Simulation summary

[PBEsol] V5Cr (P63/mmc, hexagonal), (10-10) surface plane, 12.8 Å film: near-Fermi-level density of states (DOS, window half-width ≈ 0.2 eV) = 0.978 states/eV per atom
[PBEsol] NbV2Ga2 (C2/m, monoclinic), (001) surface plane, 14.5 Å film: near-Fermi-level density of states (DOS, window half-width ≈ 0.2 eV) = 0.901 states/eV per atom
[r²SCAN+rVV10] MgLa2Co2 (Immm), (010) surface, 11.4 Å film: near-Fermi-level density of states (DOS, window half-width ≈ 0.2 eV) = 0.801 states/eV per atom
[HSE06] AgCu5 (Amm2, orthorhombic), (010) surface plane, 5.3 Å film (remark: doubtful): near-Fermi-level density of states (DOS, window half-width ≈ 0.2 eV) = 0.328 states/eV per atom
[OFR2] rhenium trioxide (P6/mmm, hexagonal), (10-10) surface plane, 12.3 Å film: near-Fermi-level density of states (DOS, window half-width ≈ 0.2 eV) = 0.260 states/eV per atom
[r²SCAN] Tl2WCl4Br2 (C2/m, monoclinic), (110) surface plane, 11.4 Å film: near-Fermi-level density of states (DOS, window half-width ≈ 0.2 eV) = 1.219 states/eV per atom
[PBEsol] Ca2Cr3O8 (C2/m, monoclinic), (110) surface plane, 10.2 Å film: near-Fermi-level density of states (DOS, window half-width ≈ 0.2 eV) = 0.432 states/eV per atom, near-E_F spin polarization = 100 %, largest local spin magnetic moment μ_spin = 2.009 Bohr magnetons
[rev-vdW-DF2] HgSnBi2 (R-3m, rhombohedral), (11-20) surface plane, 6.6 Å film (remark: doubtful): near-Fermi-level density of states (DOS, window half-width ≈ 0.2 eV) = 0.513 states/eV per atom
[r²SCAN] PdAu2Cu2Zn2 (C2/m, monoclinic), (001) surface plane, 6.3 Å film: near-Fermi-level density of states (DOS, window half-width ≈ 0.2 eV) = 0.341 states/eV per atom
[r²SCAN+SOC] LaPtPdIn (P63mc, hexagonal): near-Fermi-level density of states (DOS, window half-width ≈ 0.2 eV) = 0.501 states/eV per atom
[optB88-vdW] Mg2Pd3Zn4 (C2/m, monoclinic), (010) surface plane, 5.9 Å film: near-Fermi-level density of states (DOS, window half-width ≈ 0.2 eV) = 0.354 states/eV per atom
[r²SCAN] Ba3Pd3Cu, slab cut parallel to the (001) plane, about 15 Å thick (on the ordered crystal's own axes), with Au for the outermost Pd: near-Fermi-level density of states (DOS, window half-width ≈ 0.2 eV) = 0.659 states/eV per atom